Simulation summary

Q: What does r²SCAN give for Fe2As2O7 [C2/m] (remark: doubtful: it relaxed to a cell whose proportions differ from the given one's by over 8%)?
A: The mean atomic volume is 12.1 Å³ per atom.

Q: What does r²SCAN give for Ca4AsTe2Cl [I4/mmm]?
A: The mass per unit volume is 3.648 g cm⁻³, the mean nearest-neighbour (NN) spacing is 2.985 angstrom, the unit cell dimension a is 6.120 angstrom, the unit-cell edge length c is 12.78 angstrom and the average nearest-neighbor distance at the 6-coordinate As site is 2.989 angstrom.

Q: What does HSE06 give for PbZn3Se2Te2 [R3m] (with the lattice vectors of HgZn3Se2Te2)?
A: The theoretical band-gap energy is 1.29 eV.

Q: What does HSE06 give for CaScCu2Ge2 (calcium scandium copper germanide) [P-3m1]?
A: The B0 is 74 GPa.

Q: What does r²SCAN give for ScNbO4 (scandium niobium oxide) [C2/c]?
A: The mass per unit volume is 5.094 g cm⁻³, the mean nearest-neighbour (NN) spacing is 1.928 angstrom, the unit cell dimension a is 6.863 angstrom, the b is 10.56 angstrom, the unit-cell edge length c is 4.954 angstrom and the lattice angle β of the conventional cell is 132.8 deg.

Task: estimate the r²SCAN result for intermetallic ScAgNiSn [F-43m].
Answer: room-temperature resistivity 40.0 μΩ·cm

Q: What does GGA-PBEsol give for intermetallic Ca2Pd [I4/mmm] (remark: doubtful)?
A: The electronic density of states near the Fermi level (within about 0.2 eV) is 0.593 states/eV per atom.

Task: estimate the r²SCAN result for intermetallic CaMg5La4 [P2/m] (remark: doubtful: the cell and its end members may not have kept one structure).
Answer: energy relative to the composition-weighted average of Ca3La2 and Mg3La2 in their R-3m forms -15.00 meV/atom